Computed values

Compound  Space group  Method  Shear sound speed (polycrystalline) [km s⁻¹]  Debye temperature from elastic constants [K]
B2 Mo0.5W0.5  -  SG4  3.115  414.7
Cd4SeTeS2  Amm2  PET-OMAD-S (machine-learned potential)  1.673  185.3
GaAlAg2STe3  P1  DFT (PBEsol)  1.815  201.6
Pd14NbTi  Cmmm  MACE-MPA-0 (machine-learned potential)  2.490  333.8
Na4H4Cl5F3  Cm  PET-MAD-S 1.6+D3(BJ) (machine-learned potential)  2.038  264.5
VTa4Si  Amm2  PET-OMat-S (machine-learned potential)  1.805  238.1
In2ZnSe2S2  Cmm2  PET-OMat-S (machine-learned potential)  2.086  231.8
Rh2Pt4In7Sn  Pm  PET-OMat-S (machine-learned potential)  1.589  191.9
Ga2InZn3Rh8Ti2  I4/mmm  PET-MAD-S 1.6 (machine-learned potential)  2.675  368.9
Cr2Co5Ni  I4/mmm  MEAM (force field)  2.973  445.5
Pd6Sc3Lu2Y  Immm  PET-OMAD-S (machine-learned potential)  1.809  228.8
Na3Ag2AuC6  C2/m  PET-OMat-S (machine-learned potential)  2.209  275.0
Cd4CaSr3P6  Cm  PET-OMAD-S (machine-learned potential)  2.629  304.9
ordered Ga0.2Al0.8Sb  I-4m2  DFT (PBEsol)  2.558  275.2
ordered CoSe0.75S1.25  R3  SevenNet-0 (machine-learned potential)  2.908  393.6
Ni10Sc8YLa  I4/mmm  MACE-MPA-0 (machine-learned potential)  2.562  333.4